First-principles data

| compound | symmetry | case | theory | defect formation energy [eV] |
|---|---|---|---|---|
| ordered Hf0.5Ti0.5Si2 | No. 38 | neutral Si monovacancy (site 3 of 4), 30-atom host supercell, chemical potentials taken from the elemental phases | DFT-PBEsol | 1.61 |